- PdNiAgIn2 (space group P3m1), under biaxial strain of -0.75% in the (0001) plane: MACE-MPA-0 (machine-learned potential) E_strained − E_unstrained 1.153 meV per atom, average in-plane stress (tensile positive) -1.326 GPa